Simulation summary

a-SiO₂ (4.1 OH/nm²), band of the antisymmetric deformation of CH3 bonded to N (3 modes per cell) at the reacting site before the step O-H* + (O)2Hf(C5H5)(NMe2)* → (O)3Hf(C5H5)* + HNMe2 (earlier: HfCp(NMe2)3 binds at O-H and loses NMe2 as HNMe2, then the grafted group loses NMe2 as HNMe2 to another O-H), slab model with a cell area of 1.5 nm² by r²SCAN+rVV10 (remark: such values missed their lab check in r2SCAN+rVV10; one small patch, and a learned potential made the glass) -> lowest harmonic normal-mode frequency within the band 1473 cm-1, ω_harm (highest mode of the band) 1501 cm-1, harmonic wavenumber for polarization perpendicular to the surface 1473 cm-1, ν̃_harm for in-plane polarised light 1492 cm-1